At the DFT-r2SCAN level, Li9SiGe2 (Immm) shows a volume per atom of 15 Å³/atom.
At the DFT-r2SCAN level, a neutral Sr vacancy defect (Vac_Sr) in Sr2ScRuO6 (C2/m) (30-atom cell) (remark: not the ground state) shows an average nearest-neighbor outward relaxation at the defect site of 0.077 angstrom and a largest host-atom relaxation distance of 0.192 angstrom.
At the mBEEF level, ScRu2Bi (110) (Fm-3m) (9.1 Å film) (remark: doubtful) shows a DOS near E_F (about ±0.2 eV) of 0.495 states/eV per atom.
According to DFT-r2SCAN, PdCuZnAl (P4mm) has a unit cell dimension a of 3.007 angstrom and a cell parameter along the c axis of 5.923 angstrom.
At the SOGGA level, a substitutional Cl impurity at the S site (Cl_S) (next to 4 Ag and 2 Y) in CaYAgS3 (C2/m) (1 in 18) shows a substitution energy of 0.3 eV.
According to DFT-HSE06, Rb2Ag2ZrS2Se2 (C2) has a computed largest energy gap near the Fermi level of 2.703 eV and a computed energy of the lowest unoccupied state relative to the highest occupied state of 2.703 eV.
According to DFT-HSE06, Hf5Ru6Sn (001) (Immm) (13.6 Å film) (remark: doubtful: it includes the strain energy of another functional's geometry) has a surface energy of 2.9 J m-2.
At the r²SCAN+SOC level, Y4ScAs5 (100) (I4/m) (9.0 Å film) shows an ionization potential of 4.1 eV.